When rhombohedral La1 Na1 O6 Ti2 in R3 is calculated with HSE06 hybrid DFT, the theoretical electronic band gap is 3.82 eV.

We ran HSE06 hybrid DFT on orthorhombic Hg2 Se4 Sn1 in Pmn21 and found that its theoretical electronic band gap is 1.22 eV.